Simulation summary

TaRh (P21/m) was studied in MS0, where its cell volume per atom equals 15.5 Å³/atom.

Within DFT-PBEsol, MoGaB$_{4}$ (Immm) (remark: without LO-TO splitting) is found to have a maximum zone-center phonon frequency (no LO-TO splitting) of 938 cm⁻¹.

ZnCd$_{4}$SSe$_{4}$ (Imm2) was studied in DFT-PBEsol, where its cell volume per atom equals 26.2 Å³/atom.

Within DFT-PBEsol, RbLiSe (P-6m2) is found to have a mean long-wavelength refractive index of 2.003 and a Δn (n$_{e}$ − n$_{o}$) of 0.030.